Calculated properties

## rhombohedral SrTeO$_4$ (R$\bar{3}$m)
DFT-PBEsol results
remark: without LO-TO splitting
highest zone-center phonon frequency: 691 cm-1

## monoclinic Mg$_2$BeTe$_3$ (Cc)
r²SCAN+D3(BJ)-ATM results
calculated smallest direct gap: 3.001 eV

## tetragonal Nb$_2$MoZn (P4/mmm), ε_[110] = -1.5%, uniaxial
DFT-r2SCAN results
remark: without LO-TO splitting
highest zone-center phonon frequency: 254 cm-1

## rhombohedral ordered In$_{0.75}$Al$_{0.25}$P$_{0.25}$Sb$_{0.75}$ (R3m)
DFT-PBEsol results
volume: 30.8 Å³/atom

## Sc2GeS4 (R-3m)
BEEF-vdW results
calculated band gap: 0.00 eV

## monoclinic Al$_3$InNP$_2$As (Pm)
DFT-r2SCAN results
formation energy: -0.57 eV/atom

## orthorhombic ordered In$_{0.4}$Al$_{0.4}$Ga$_{0.2}$P$_{0.8}$As$_{0.2}$ (Imm2)
PET-OMat-S+D3(BJ) (machine-learned potential) results
longitudinal speed of sound in a polycrystal: 5.549 km/s
transverse speed of sound in a polycrystal: 3.082 km/s
elastic Debye temperature: 361.3 K

## tetragonal ScV$_2$Al$_4$ (I4/mmm)
DFT-r2SCAN results
density of states within about 0.2 eV of the Fermi level: 0.465 states/eV per atom

## orthorhombic SrPbTi$_2$O$_6$ (Pmm2)
DFT-HSE06 results
calculated smallest direct gap: 3.569 eV

## monoclinic ordered GaSe$_{0.5}$S$_{0.5}$ (C2/m)
PBEsol+D3(BJ) results
calculated band gap: 1.14 eV

## orthorhombic VRu$_2$ (Immm), biaxial ε$_∥$ = -1.6%, (100) plane
WC results
calculated band gap: 0.00 eV

## cubic W$_3$Ir (Pm$\bar{3}$n)
r²SCAN-L results
density of states within about 0.2 eV of the Fermi level: 0.972 states/eV per atom

## cubic LiCu$_2$Si (Fm$\bar{3}$m), pressure: 10 GPa
DFT-PBEsol results
remark: without LO-TO splitting
highest zone-center phonon frequency: 493 cm-1

## orthorhombic ordered MgAl$_{1.5}$In$_{1.5}$ (C222)
TM results
volume: 20.1 Å³/atom

## monoclinic VIr (P2$_1$/m), at the lattice parameters of NbIr
HSEsol results
density of states within about 0.2 eV of the Fermi level: 0.658 states/eV per atom
mean Fermi velocity: 4.146 10⁵ m/s

## tetragonal Li$_2$RaGeSe$_4$ (I$\bar{4}$2m), biaxial ε$_∥$ = -1.6%, (001) plane
LDA+SOC results
calculated smallest direct gap: 1.392 eV

## tetragonal Zr$_4$NiGe (I422)
HSEsol results
density of states within about 0.2 eV of the Fermi level: 0.852 states/eV per atom

## rhombohedral InGa$_2$B$_2$As$_5$ (R3m)
DFT-PBEsol results
lowest optical phonon at the zone centre (negative if imaginary): 38.54 cm⁻¹

## tetragonal WMo$_2$Cr (P4/mmm)
PET-OMAD-S (machine-learned potential) results
bulk modulus: 267 GPa

## tetragonal NbTi$_2$AlB (P4/mmm), at the lattice parameters of HfTi$_2$AlB
DFT-r2SCAN results
mean distance to the nearest neighbour: 2.342 Å
mean distance from the Nb site to its 2 nearest neighbours: 2.246 Å

## tetragonal CaRh$_2$GaSi (I4mm), pressure: 5 GPa
optB88-vdW results
density of states within about 0.2 eV of the Fermi level: 0.417 states/eV per atom

## tetragonal LaAgAu$_2$ (I4/mmm)
DFT-PBEsol results
density of states within about 0.2 eV of the Fermi level: 0.430 states/eV per atom
mean Fermi velocity: 6.753 10⁵ m/s

## Si3Ge (Fm-3m)
DFT-HSE06 results
volume: 15.4 Å³/atom

## SnSi4O9 (C2)
DSH results
calculated smallest direct gap: 5.827 eV

## orthorhombic CaAg$_2$GeS$_4$ (I222)
GW (G₀W₀@HSE06) results
calculated band gap: 1.50 eV

## tetragonal TiSn$_2$ (I4/mcm)
DFT-PBEsol results
volume: 21.6 Å³/atom

## orthorhombic HfTa$_2$CN$_2$ (Immm)
PET-OMat-S (machine-learned potential) results
formation energy: -1.12 eV/atom

## hexagonal ordered Cs$_{0.5}$Rb$_{0.5}$LuO$_2$ (P$\bar{6}$m2)
HISS results
calculated band gap: 4.93 eV

## tetragonal RbKCdO$_2$ (I4mm)
DFT-PBEsol results
volume: 22.6 Å³/atom

## tetragonal ordered AlAs$_{0.8}$Sb$_{0.2}$ (I$\bar{4}$m2)
DFT-PBEsol results
remark: doubtful
static dielectric constant: 12.1

## rhombohedral Mg$_2$RhAl$_3$ (R$\bar{3}$m)
DFT (LDA) results
calculated band gap: 0.00 eV

## tetragonal KLi$_2$SbS$_4$ (I$\bar{4}$2m), strained +3% in shear between [110] and [001]
DFT-HSE06 results
calculated band gap: 3.29 eV